{"compound": "OSrY₂", "space_group": "R-3m, #166", "method": "r2SCANh", "theoretical band gap [eV]": 0.0}
{"compound": "caesium pentafluorotellurate(IV)", "space_group": "Pnma, #62", "method": "HSE06", "theoretical band gap [eV]": 6.4}